Simulation summary

Sn<sub>3</sub>WO<sub>6</sub> (001) in No. 2 by r2SCAN → surface energy 0.14 J/m2